{"compound": "LiCuGaAlS4", "space_group": "P2221, #17", "method": "r2SCAN+rVV10", "volumetric mass density [g cm⁻³]": 3.26, "energy above the convex hull of competing phases [meV atom⁻¹]": 10, "crystal binding energy relative to isolated atoms [eV atom⁻¹]": 4.19}